Task: estimate the r²SCAN result for Sr2Ni3IrSb4 (space group P-4m2).
Answer: per-atom electron population of the occupied Ni(3d) states 9.0, centre of gravity of the occupied Ni 3d states with respect to the Fermi energy -1.84 eV, per-atom electron population of the occupied Ir(5d) states 8.4, centre of gravity of the occupied Ir 5d states with respect to the Fermi energy -2.70 eV, per-atom electron population of the occupied Sb(5s) states 1.7 and centre of gravity of the occupied Sb 5s states with respect to the Fermi energy -10.02 eV

Task: estimate the r²SCAN result for Ti5Ir3 (space group P4/mmm).
Answer: per-atom electron population of the occupied Ti(3d) states 2.9, centre of gravity of the occupied Ti 3d states with respect to the Fermi energy -2.24 eV, per-atom electron population of the occupied Ir(5d) states 8.0 and centre of gravity of the occupied Ir 5d states with respect to the Fermi energy -3.97 eV

Q: What does r²SCAN give for Hf3Zn11 (space group Immm, orthorhombic)?
A: The per-atom electron population of the occupied Hf(5d) states is 3.8, the centre of gravity of the occupied Hf 5d states with respect to the Fermi energy is -2.10 eV, the per-atom electron population of the occupied Zn(3d) states is 9.9 and the centre of gravity of the occupied Zn 3d states with respect to the Fermi energy is -7.60 eV.

Q: What does r²SCAN give for NbRuPd (space group C2/m, monoclinic)?
A: The per-atom electron population of the occupied Nb(4d) states is 4.0, the centre of gravity of the occupied Nb 4d states with respect to the Fermi energy is -2.85 eV, the per-atom electron population of the occupied Ru(4d) states is 7.3, the centre of gravity of the occupied Ru 4d states with respect to the Fermi energy is -2.51 eV, the per-atom electron population of the occupied Pd(4d) states is 9.2 and the centre of gravity of the occupied Pd 4d states with respect to the Fermi energy is -3.57 eV.